GaBS₃ (Cc) | r2SCANh | magnetic moment: 0.0 μB per atom
Ti₂Lu₂O₅Se₂ (I4/mmm) | r²SCAN | volumetric mass density: 6.67 g/cm3 | energy relative to the most stable decomposition products: 6 meV atom⁻¹ | E_coh per atom: 6.42 eV/atom